Task: estimate the r2SCAN meta-GGA result for germanium segregated at the Mo(110)∥Ru(0001) coincidence interface (one solute atom per 1.05 nm², with Ru strained 3% and 0.9% to fit a 15:16 surface-cell match at 24.7° rotation) (remark: not checked against measurements; an idealized interface, with no sites tried inside the Ru).
Answer: FS segregation energy on the Ru side of the fracture (reference: substitutional solute in bulk Mo, negative = bound) -1.26 eV

Q: What does r2SCAN+rVV10 give for the reaction 1/2 H2(g) → H(surface) on initially bare β-Si3N4(10-10) surface at an adsorbed H coverage of 6.0 nm⁻² (1.32 nm² surface cell) (remark: not checked against measurements; a rebuilt layer, which a real surface needn't reach)?
A: The ΔE_r averaged over coverage from 0 to this value is -1.64 eV and the mean reaction energy between 4.5 nm⁻² and this coverage is -1.48 eV.

Task: estimate the r2SCAN+rVV10 result for the band of the Si-N stretch of N bonded to two C and Si (mixed with the symmetric N-C stretch of CH3 bonded to N; one mode per cell) at the reacting site after the step SiMe3(NMe2) → SiMe3* + NMe2* on clean Si(100)-p(2×2) with buckled dimers (cell area 1.2 nm²) (remark: the product may have lower forms).
Answer: average length of the bonds undergoing the stretching vibration 1.728 angstrom, axial component of the bond's Cartesian interatomic force constant 20.5 eV/Å² and contribution of the assigned motion to the band 60 %

Q: What does HSE06 on r2SCAN geometries give for substitutional Cr on the Si site at the Si-core 90° Shockley partial in the basal plane of SiC in P63mc, No. 186 (4H polytype, Burgers vector 1/3⟨1-100⟩, line along ⟨11-20⟩, glide plane (0001), core structure: glide set, with the single-period reconstruction, one defect per 12.3 Å of line) (remark: not checked against measurements)?
A: The -1/-2 charge-state transition energy in the bulk crystal, away from the dislocation, referenced to the bulk valence band edge is 3.04 eV.

Q: What does r2SCAN molecular dynamics give for the recoil ejection of O from the surface of fluorinated bixbyite Y2O3(111), with 9.3 F per nm² (O atom 0.35 Å below the topmost atom, with 3 O-Y bonds to the surface, recoil along the outward surface normal, 1.94 nm² cell, 0 K) (remark: not checked against measurements)?
A: The outward kinetic energy of escaped oxygen (estimated, 10.97 eV recoil) is 0.46 eV and the outward kinetic energy of escaped oxygen (estimated, 14.18 eV recoil) is 3.79 eV.

Task: estimate the PBE0-D4//rev-vdW-DF2 result for solid Fe2(C3H6Se2)(CO)6 (C3H6Se2 has SMILES [Se-]CCC[Se-]) (molecular crystal, space group P21, 2 formula units per primitive cell, an ordered model of a disordered crystal) (remark: the same calculation in rev-vdW-DF2 missed its lab check on differences between like compounds).
Answer: magnitude of the static lattice energy (vibrations neglected) 102.4 kJ mol⁻¹, ΔH_subl at T = 298 K 97.7 kJ mol⁻¹ and D4 vdW part of the vibrationless sublimation energy 112.2 kJ mol⁻¹

Q: What does PBE0-D3(BJ)//ωB97X-D3(BJ) give for gaseous Fe(CO)3(PF3)⁺ (doublet, cation of: tricarbonyl(trifluorophosphine)iron) (remark: a ground state's spin is unsure)?
A: The ΔE_elec (quartet − doublet) is 0.12 eV.

Q: What does r2SCAN with HSE06 band edges give for N_i in ordered Ga0.875Al0.125As in F-43m, No. 216 (atomically ordered alloy, growth limit most favourable to defect formation, nitrogen chemical potential of -2.01 eV measured from the element) (remark: a lower state may be missing; the defect may not keep this charge in a larger cell; not checked against measurements)?
A: The formation energy (charge +2, Fermi level at VBM) is 4.87 eV.

Q: What does r2SCAN meta-GGA give for C on Ge's site next to interstitial F in diamond-cubic Ge in Fd-3m (at the measured lattice, charge -1, C2v symmetry, atom: the defect's C, with 4 Ge as neighbours) (remark: the cell may be too small)?
A: The largest eigenvalue of the on-site force-constant matrix (all other atoms held fixed) is 12.8 eV/Å², the on-site force constant along the intermediate principal axis (all other atoms fixed) is 11.5 eV/Å² and the minimum principal value of the onsite force-constant tensor Φ_ii (all other atoms clamped) is 10.2 eV/Å².

Q: What does optB86b-vdW give for single-layer ZrS2 stacked on polar single-layer CuInP2Se6 (√3×√3 supercell stacked on 1×1 with a 30° rotation, lattice mismatch taken up by the polar layer, whose dipole points away from the ZrS2 on its side without Cu) (remark: not checked against measurements)?
A: The VBM energy with the top-side vacuum level set to zero is -5.845 eV and the conduction band minimum relative to the top vacuum level is -5.470 eV.

Q: What does HSE06-D3(BJ)//r2SCAN+rVV10 give for the reaction Sc* + 3 CF3COOH(g) → Sc vacancy holding 3 H + Sc(CF3COO)3(g) at a top Sc atom (originally bonded to 5 O) on clean bixbyite Sc2O3(111) (1.67 nm² surface cell) (remark: r2SCAN+rVV10 missed its lab check on which materials etch)?
A: The overall reaction energy per atom removed is -0.32 eV.

Q: What does r2SCAN+rVV10 give for the ligand transfer F* + Sn(acac)2 → acac* + SnF(acac), which hands acac to a top Ga atom (originally bonded to 5 F) on amorphous-state GaF3 (1.39 nm² surface cell) (remark: one site of one small amorphous model)?
A: The zero-point vibrational energy correction to the barrier from the adsorbed state is -0.01 eV, the ZPE correction to the transition-state energy (vs. separated reactants) is -0.01 eV, the zero-point energy change upon adsorption prior to reaction is 0 eV and the reaction ZPE change, ΔZPE_rxn (separated products minus separated reactants) is 0.00 eV.

Task: estimate the LDA on r2SCAN+rVV10 geometries result for a shorted capacitor of polar (Pca21) ZrO2 (001) between Ti-ended TiN(111) electrodes (8 cation planes thick, rock-salt TiN strained to fit the film, abrupt single-domain model, polarization counted from cubic fluorite, with 1/2 O removed and 1/2 N added for each outermost cation at its top interface, at the top electrode) (remark: the same calculation in r2SCAN+rVV10 missed its lab check; a band edge is near the Fermi level in r2SCAN+rVV10, so carriers may spill into the film; electrons in the film probably pin an interface's barrier; includes any change in the interface's bonding).
Answer: electron barrier with polarization pointing away from the electrode minus that with it pointing toward the electrode 0.60 eV

Q: What does r2SCAN meta-GGA give for interstitial Cu in NbSi2 in P6222 (remark: not checked against measurements)?
A: The heat of solution of Cu from bulk copper is 2.09 eV.

Q: What does PBEsol ΔSCF on r2SCAN+rVV10 geometries give for a C atom (bonded to 2 H, C and Si) of intact adsorbed (3-aminopropyl)triethoxysilane on clean Cu(111) (coverage 0.67 × 10¹⁴ cm⁻²) (remark: not checked against measurements)?
A: The core-level C 1s binding-energy shift (relative to C bonded to 2 H, C and Si in gaseous APTES, after adding the adsorbate-free surface's work function) is -0.28 eV.

Task: estimate the HSE06 hybrid DFT result for Si_i in ordered Mg0.125Zn0.875Se in F-43m, No. 216 (atomically ordered alloy).
Answer: nearest-neighbour Si–Se distance, charge state +2 2.55 angstrom and nearest-neighbour Si–Zn distance, charge state 0 2.27 angstrom